We ran ωB97M-V//ωB97X-D3(BJ) on the gas-phase metathesis Ni(C3H5)(C5H5) + SiH(CH₃)₃ → NiH(C5H5) + Si(CH₂CHCH₂)(CH₃)₃ and found that its Eckart κ(T) at T = 100 °C for the highest TS of the reaction on the singlet surface is 1, its Eckart κ(T) at T = 200 °C for the highest TS of the reaction on the singlet surface is 1, its Eckart κ(T) at T = 300 °C for the highest TS of the reaction on the singlet surface is 1 and its Eckart κ(T) at T = 400 °C for the highest TS of the reaction on the singlet surface is 1. When a Cl atom (in Cl4Ta; bonded to Ta; one of 2 alike) of the adsorbed product of the step TaCl5 → TaCl4* + Cl* on uncovered (111) face of aluminum (0.91 nm⁻² coverage) is calculated with r2SCAN on r2SCAN+rVV10 geometries (remark: the product may have lower forms), the ground-state QTAIM charge of Cl is -0.59 e, the QTAIM charge of Cl in the presence of the core hole, including the hole's charge is -0.01 e and the change in adsorbate Bader electron population from the ground state to the core-hole state (overestimates electron transfer) is 0.83. We ran RPBE//r2SCAN+rVV10 on the reaction BH3(g) + H* → BH2* + H2(g) (exchange with a surface group; the two bonds swap partners) at a surface Sn atom next to Ge on H-covered Ge(001)-2×1 (2.56 nm² cell) (remark: not checked against measurements; no saddle was found) and found that its Ea (relative to the adsorbed state) is 0.80 eV. When a silicon dopant on a gallium site adjacent to a magnesium dopant on a gallium site in monoclinic Ga₂O₃ (charge-state-specific ground-state geometry) is calculated with HSEsol (remark: the supercell may bias an open shell's anisotropy; not checked against measurements), the minimum principal component of the elastic dipole tensor, charge state +1, Fermi level at the valence band maximum (positive for expansion) is -3.3 eV, the intermediate principal value of the elastic dipole tensor (positive = expansive) for charge state +1, Fermi level at the VBM is -1.1 eV and the P1 in the +1 charge state for EF = Ev (elastic dipole principal values ordered P1 ≥ P2 ≥ P3, positive for dilatation of the crystal) is 1.8 eV.